DFT results

[a learned potential] CuGePS in R3m, pair: Cu Ge: lowest energy to swap two atoms with a machine-learned force field (MLFF-optimized cells, not reoptimized by DFT) = 1.24 eV, energy above the parent crystal of the most favorable other chemical ordering, from a machine-learning interatomic potential in cells optimized by it and not by DFT (smallest cells, or any if clearly below the parent) = 111 meV per atom
[a learned potential] lithium strontium yttrium sulfide LiSrYS3 in C2/m, pair: Sr Y: lowest energy to swap two atoms with a machine-learned force field (MLFF-optimized cells, not reoptimized by DFT) = 0.73 eV, energy above the parent crystal of the most favorable other chemical ordering, from a machine-learning interatomic potential in cells optimized by it and not by DFT (smallest cells, or any if clearly below the parent) = 39 meV per atom
[a learned potential] yttrium tin selenide Y3SnSe2 in C2/c, pair: Se Sn: lowest energy to swap two atoms with a machine-learned force field (MLFF-optimized cells, not reoptimized by DFT) = 0.36 eV, energy above the parent crystal of the most favorable other chemical ordering, from a machine-learning interatomic potential in cells optimized by it and not by DFT (smallest cells, or any if clearly below the parent) = 6 meV per atom
[a learned potential] Ag2MgSiTe4 in I-4, pair: Ag Mg: lowest energy to swap two atoms with a machine-learned force field (MLFF-optimized cells, not reoptimized by DFT) = 0.28 eV, energy above the parent crystal of the most favorable other chemical ordering, from a machine-learning interatomic potential in cells optimized by it and not by DFT (smallest cells, or any if clearly below the parent) = 12 meV per atom
[a learned potential] AlGeSe in R-3m, pair: Al Ge: lowest energy to swap two atoms with a machine-learned force field (MLFF-optimized cells, not reoptimized by DFT) = 2.31 eV, energy above the parent crystal of the most favorable other chemical ordering, from a machine-learning interatomic potential in cells optimized by it and not by DFT (smallest cells, or any if clearly below the parent) = 350 meV per atom
[a learned potential] silver cadmium aluminum telluride AgCd2AlTe4 in I-42m, pair: Ag Cd: lowest energy to swap two atoms with a machine-learned force field (MLFF-optimized cells, not reoptimized by DFT) = 0.26 eV, energy above the parent crystal of the most favorable other chemical ordering, from a machine-learning interatomic potential in cells optimized by it and not by DFT (smallest cells, or any if clearly below the parent) = 5 meV per atom
[a learned potential] Y-Pd-Ag compound YPdAg2 in I4/mmm, pair: Ag Pd: lowest energy to swap two atoms with a machine-learned force field (MLFF-optimized cells, not reoptimized by DFT) = 0.33 eV, energy above the parent crystal of the most favorable other chemical ordering, from a machine-learning interatomic potential in cells optimized by it and not by DFT (smallest cells, or any if clearly below the parent) = 51 meV per atom